## cubic Y2O3 (space group Ia-3), Al on Y's site, charge -1, spin 1/2, on the Y site with 6 O at a mean 2.28 Å, about C1 symmetry, nucleus: Y with 6 O at 2.22 to 2.47 Å, with the most spin
HSE06 results
remark: hardly checked against measurements for such a metal; the orbital term is left out, and may be large; the isotropic part lacks core polarization
isotropic ⁸⁹Y hyperfine coupling a: -60.3 MHz
axial ⁸⁹Y hyperfine coupling b (A∥ = a + 2b): -3.11 MHz